DFT results

## amorphous In-Zn mixed oxide with a molar In-to-Zn ratio of 2:1, Zn atom (bonded to 4 O at 1.93 to 2.09 Å), defect-free, melt-quenched sample 8
LAK on r2SCAN geometries results
remark: such values missed their lab check; a learned potential made the glass
C_Q(⁶⁷Zn): 36.4 MHz

## amorphous In-Zn mixed oxide with a molar In-to-Zn ratio of 1:3, O atom (bonded to 1 In and 3 Zn; 3.48 Å from the defect) at interstitial H (charge +1; as a hydroxyl; nearest metals Zn at 2.4 Å, In at 2.5 Å, Zn at 2.5 Å, In at 2.6 Å and Zn at 3.0 Å)
DFT-r2SCAN results
remark: such values missed their lab check; a learned potential made the glass
NQCC C_Q for ¹⁷O: -1.62 MHz
quadrupolar asymmetry parameter ηQ: 0.67

## GaAs(110), with one OH on each top Ga and one H on each top As, etch step *Ga + *AsH + HF(g) + NH3(g) → *Ga-F + *AsH-H + NH3(g) (HF splitting its H-F bond over Ga and AsH, with NH3 as the proton's relay), 1.35 nm² cell
RPBE//r2SCAN+rVV10 results
remark: not checked against measurements; an adsorbed atom ends beneath the surface; the surface is metastable, as it has a lower form
ΔE (separated reactants → separated products, best site): 0.24 eV

## BN (F-43m), Cr_B center, charge -1, spin 2, about Cs symmetry, nucleus: B with 4 N at 1.50 to 1.58 Å, 2.61 Å from the atom with the most spin
r2SCAN on HSE06 geometries results
remark: in a test radical the isotropic part was over 25% off the all-electron value
isotropic component of the boron-11 hyperfine interaction: 4.76 MHz
dipolar hyperfine coupling T of ¹¹B (A∥ = a_iso + 2T): 1.09 MHz

## otherwise H-covered Si(001)-2×1, reaction GeH3CH3(g) → GeH2CH3* + H* (dissociative adsorption) at neighbouring atoms of two dimers in one row (bare Si and bare Si), 2.36 nm² cell
transition-state theory on RPBE//r2SCAN+rVV10 results
remark: r2SCAN+rVV10 missed its lab check on barriers
log10 of the reaction rate per free site in s⁻¹ from the gas at 1 Torr and 400 °C: 1.3
log10 of the reaction rate per free site in s⁻¹ from the gas at 1 Torr and 600 °C: 1.4
log10 of the reaction rate per free site in s⁻¹ from the gas at 1 Torr and 800 °C: 1.6
log10 of the reaction rate per free site in s⁻¹ from the gas at 1 Torr and 1000 °C: 1.7

## reaction Rh(CH2CHCH2)(CO)2(g) + 3 O2(g) → Rh(s) + 3 CO2(g) + 2 CO(g) + 5/2 H2(g)
optB88-vdW//rev-vdW-DF2 results
remark: this method missed its lab check, putting depositions too far uphill
electronic contribution to the reaction energy: -10.87 eV
reaction Gibbs energy at 200 °C with all gaseous species at partial pressures of 1 bar: -13.22 eV
reaction Gibbs energy at 300 °C with all gaseous species at partial pressures of 1 bar: -13.61 eV
reaction Gibbs energy at 400 °C with all gaseous species at partial pressures of 1 bar: -14.02 eV

## bare GaN (10-10) substrate, N atom (bonded to N, and to N of the surface) of intact adsorbed N2O, at a coverage of 1.01/nm²
PBEsol ΔSCF on r2SCAN+rVV10 geometries results
remark: its lab check passed, but had no case like this
N 1s BE (vs. E_vac of the adsorbate-free surface, one-point calibration to experiment): 404.77 eV
EB(N 1s) − EB(substrate N 1s): 2.69 eV

## 4H-SiC (P63mc), Ga_Si-Ga_Si, ground-state configuration in each charge state
DFT-r2SCAN results
remark: not checked against measurements
V_rel (q = -1, EF = VBM): 8.5 Å^3
trace of the relaxation volume tensor for q = -1, EF at the CBM: 8.1 Å^3
linear strain dependence of the formation energy under in-plane biaxial tension on (001), defect charge -1, Fermi level pinned at the valence band edge: -146 meV/%
lowest slope of formation energy vs. tensile strain among defect orientations, uniaxial stress along [100], charge -1, Fermi level at the valence band maximum: -90 meV/%
formation energy change per unit tensile strain under [100] uniaxial stress, highest value over orientations, q = -1, EF at the valence band maximum: 5 meV/%

## bare Pd(111) slab, C atom (in C2H5; bonded to 3 H and C; one of 2 alike) of reacted GaEt3 (split into C2H5Ga (on Pd) and 2 × C2H5 (on Pd)), at a coverage of 0.95/nm²
r2SCAN ΔSCF on r2SCAN+rVV10 geometries results
remark: its lab check passed, but had no case like this; other products may be lower
C 1s BE (vs. EF, one-point calibration to experiment): 283.97 eV

## gaseous Ni(CH3CH(CH3)O)(tmeda)Cl, tmeda: tetramethylethylenediamine
r2SCAN-D4//ωB97X-D3(BJ) results
relative energy of the singlet (triplet taken as zero): 23.0 kJ mol⁻¹

## orthorhombic Ta3N5, Au_i center
DFT-HSE06 results
remark: this charge state isn't settled
nearest-neighbour distance dNN of Au (neighbour: N), charge +3: 2.08 Å
nearest-neighbour distance dNN of Au (neighbour: N), charge +1: 2.10 Å

## antiferrodistortive SrTiO3, Nb_Ti center, charge +1, atom: Sr with 12 O at 2.65 to 2.88 Å, 3.4 Å from the defect
DFT-r2SCAN results
ground-state q_Bader(Sr): 1.63 e
change in Sr Bader charge relative to the perfect crystal: 0.00 e

## pre-reaction complex of the gas-phase ligand exchange ZrH2F2 + AlH3 → ZrH3F + AlH2F, S = 0
ωB97X-D3(BJ) results
aluminum–fluorine distance for the bond that the reaction forms: 3.93 Å
Mayer bond index of the Al-F bond that the reaction creates: 0.00

## In-substituted polar orthorhombic HfO2 with In on 6.25% of cation sites and 1.56% of the O sites vacant to compensate it, polar-phase (001) in-plane lattice, ε∥ = +2%, this phase in its lowest-energy epitaxial orientation, single quasirandom Hf30In2O63 supercell
DFT-PBEsol results
remark: not checked against measurements
energy relative to the polar orthorhombic Pca2_1 film: -13.5 meV per formula unit

## zinc-blende ZnS, V_S-V_S, charge +2, atom: Zn with 2 S at 2.41 to 2.50 Å and 2 Zn at 2.69 to 2.75 Å, part of the defect
r2SCAN ΔSCF results
remark: such values missed their lab check, which had only other elements
Zn 2p XPS chemical shift relative to the defect-free host: 0.98 eV
initial-state Zn 2p binding-energy shift with respect to the pristine crystal: 1.06 eV
final-state term of the Zn 2p CLS (referenced to the defect-free bulk): -0.08 eV

## monoclinic HfO2 (P21/c), Mg on Hf's site next to Ti on Hf's site, charge 0
DFT-r2SCAN results
remark: such values missed their lab check, which had only other elements
initial-state Hf 4f BE shift vs. pristine bulk (one atom, 4.0 Å from defect center): -0.01 eV
initial-state Hf 4f BE shift vs. pristine bulk (one atom, 4.4 Å from defect center): -0.14 eV
initial-state Hf 4f BE shift vs. pristine bulk (one atom, 5.1 Å from defect center): 0.37 eV

## Si dangling bond with two Si and one O back bonds near the Si(001)/HfSiO4 interface, 0.6 Å into the Si from interface 2, the lower (001) face of Si against HfSiO4, total charge 0, reaction: Si-Cl + H2O → Si-OH + HCl
DFT-HSE06 results
remark: one path at one site in one model; more than one step, with one saddle converged; not checked against measurements
Ea,rev: 0.17 eV

## GaSb (F-43m) with Si replacing 1.56% of the Ga atoms (2.7×10²⁰ cm⁻³), regular array of uncharged dopant atoms, r2SCAN+rVV10-optimized cell of the undoped host, spin-orbit effects omitted
LAK on r2SCAN geometries results
remark: not checked against measurements
Ec(L) − E_CBM in the undoped host: 0.129 eV
shift of the L-point conduction band valley relative to EC after doping: 0.073 eV
energy separation of the Δ valley at 0.81 ΓX from the conduction band edge in the undoped material: 0.464 eV
doping-induced change in the Δ-valley energy (k = 0.81 ΓX) relative to the conduction band edge: 0.054 eV

## AlN, N_i-Ga_Al, q = +2, S = 1/2, approximately C1 symmetry
PBEsol on HSE06 geometries results
total spin-up minus spin-down population of the Al atoms: 0.09 electrons
total spin-up minus spin-down population of the Ga atoms: 0.00 electrons
total spin-up minus spin-down population of the N atoms: 0.91 electrons

## MoO2Br2* → MoOBr2* + O* over Si-terminated Mo3Si(110) in the presence of 7.4 CH3 per nm², lateral cell area: 1.35 nm²
RPBE//rev-vdW-DF2 results
remark: the layer has a lower arrangement that the search missed; the layer rearranges into a higher form than its reference, and a lower one may exist
transition-state energy referenced to the vapor-phase reactant: 2.48 eV
ΔETS relative to the clean surface (gas-phase reference for both): 3.10 eV

## clean (100) surface of germanium with p(2×2) ordering of buckled dimers, F atom (bonded to C; F-C 1.37 Å; one of 4 alike) of intact adsorbed hexafluorobutadiene, at a coverage of 0.78/nm²
HSE06 ΔSCF on r2SCAN+rVV10 geometries results
remark: its lab check passed, but had no case like this
F 1s BE (vs. E_vac of the adsorbate-free surface, one-point calibration to experiment): 691.07 eV

## TS of the ligand exchange PtCl2(CO)2(g) + GeH4(g) → PtHCl(CO)2(g) + GeH3Cl(g), singlet PES, step 1/2
ωB97X-D3(BJ) results
unsigned imaginary frequency νi: 196 cm^-1
additional inter-reactant Pt–Ge bond distance: 2.68 Å
Mayer bond order of the additional Pt–Ge bond between the two reactants: 0.30
Hirshfeld fragment charge (first reactant): -0.07 e

## amorphous SiO2 surface model (OH coverage = 4.1 nm⁻²), band of the Si-O stretch of O bonded to Hf and Si (mixed with the Si-O stretch of OH bonded to Si; one mode per cell) at the reacting site before the step O-H* + O-Hf(C5H5)(NMe2)2* → (O)2Hf(C5H5)(NMe2)* + HNMe2 (earlier: HfCp(NMe2)3 binds at O-H and loses NMe2 as HNMe2), A_cell = 1.5 nm²
r2SCAN+rVV10 results
remark: one small patch, and a learned potential made the glass
bond length averaged over the stretching bonds: 1.613 Å
axial component of the bond's Cartesian interatomic force constant: 26.0 eV/Å²
relative weight of the specified vibration in the band: 51 %

## amorphous indium gallium zinc oxide with an atomic ratio of In:Ga:Zn = 2:1:2, Ga atom (bonded to 5 O at 1.83 to 2.16 Å), defect-free, melt-quenched sample 7
r2SCAN with semicore states results
remark: such values missed their lab check; a learned potential made the glass
NQCC C_Q for Ga-71: 22.5 MHz

## reaction AlH3(N(CH3)3)* → AlH2(N(CH3)3)* + H* on Al/Ir-terminated IrAl(110) precovered with 3.9 Al per nm², lateral cell area: 1.02 nm²
harmonic transition-state theory on RPBE//rev-vdW-DF2 results
remark: the surface itself rearranges; the barrier may be far too high, as the path may not begin at the reactant's lowest pose; the saddle has no imaginary mode on a rigid slab; an earlier saddle may be higher; may be too fast, as any rise to the separated fragments isn't counted
log10(k1/s⁻¹), forward step, T = 200 °C: 13.0
log10(k1/s⁻¹), forward step, T = 300 °C: 13.1
log10(k1/s⁻¹), forward step, T = 400 °C: 13.1

## amorphous Ga-Zn oxide (Ga:Zn = 1:5), O atom (bonded to 1 Ga and 3 Zn; to 1 Ga and 2 Zn without the defect; 3.43 Å from the defect) at interstitial H (charge -1; as a hydroxyl; nearest metals Zn at 2.4 Å, Zn at 2.6 Å, Zn at 2.7 Å, Zn at 2.7 Å and Zn at 2.7 Å)
DFT-r2SCAN results
remark: such values missed their lab check; a learned potential made the glass; metals trap two of the electrons, and in HSE06 such forms are almost never as stable as charge +1; includes a lasting rearrangement of the glass
NQCC C_Q for ¹⁷O: -3.39 MHz
quadrupolar asymmetry parameter ηQ: 0.37

## adsorbate-free Ru(0001) surface, ordered monolayer of the alcohol C10H5F17O (R-OH → RO* + ½ H2, R = 1H,1H,2H,2H-perfluorodecyl), grafting density 3.17 molecules/nm², 2 per simulation cell
BEEF-vdW on rev-vdW-DF2 geometries results
remark: this kind of calculation missed its lab check; such changes were mostly too negative
WF shift vs. uncoated substrate: 0.19 eV

## amorphous In-Ga mixed oxide with a molar In-to-Ga ratio of 1:2, O atom (bonded to 2 In and 1 Ga; 3.94 Å from the defect) at interstitial H (charge -1; as a hydroxyl; nearest metals Ga at 2.4 Å, Ga at 2.6 Å, In at 2.7 Å, Ga at 2.9 Å and In at 2.9 Å)
DFT-r2SCAN results
remark: such values missed their lab check; a learned potential made the glass; metals trap two of the electrons, and in HSE06 such forms are almost never as stable as charge +1; includes a lasting rearrangement of the glass
NQCC C_Q for ¹⁷O: 5.23 MHz
quadrupolar asymmetry parameter ηQ: 0.30

## zinc-blende GaP (F-43m), Pt on Ga's site, net spin 2 μB at charge +1 and 3 μB at charge 0
DD-r2SCAN results
remark: the spin is unsure; such values missed their lab check
reorganization energy in charge state +1, from the optimized geometry of charge state 0: 0.11 eV
Huang–Rhys factor in charge state +1, starting from the geometry of charge state 0: 5.4
1D effective phonon energy ħΩ, charge +1, +1/0 CCD: 18 meV
reorganization energy in charge state 0, from the optimized geometry of charge state +1: 0.13 eV
Huang–Rhys factor in charge state 0, starting from the geometry of charge state +1: 5.8
1D effective phonon energy ħΩ, charge 0, +1/0 CCD: 19 meV

## amorphous In-Ga mixed oxide with a molar In-to-Ga ratio of 3:1, O atom (neighbours Ga at 1.83 Å (which has 5 O), Ga at 1.99 Å (6 O), In at 2.14 Å (5 O), In at 2.36 Å (5 O); 2.85 Å from the defect) at an O vacancy (charge 0; the missing O was bonded to 4 In; nearest metals In at 1.7 Å, In at 2.3 Å, In at 2.6 Å, In at 2.7 Å and Ga at 2.9 Å)
r2SCAN ΔSCF results
remark: not checked against measurements; a learned potential made the glass; it may ionize in a larger cell
O 1s binding energy relative to the average for oxygen in the defect-free film: 0.40 eV

## GaSb (F-43m), [111] compression with full transverse and shear relaxation
DFT-r2SCAN results
ε_trans (⊥ load, ⊥ [1-10]) at ε_axial = −12%: 3.2 %
ε_trans (⊥ load, ⊥ [1-10]) at ε_axial = −14%: 3.8 %

## rock salt AlN with Li on 2.08% of the cation sites and Hf on 4.17% of the cation sites, stress-free, one quasi-random Al45Hf2LiN48 cell
r2SCAN+rVV10 results
remark: this method missed its lab check
E − Ewz: 261.9 meV per formula unit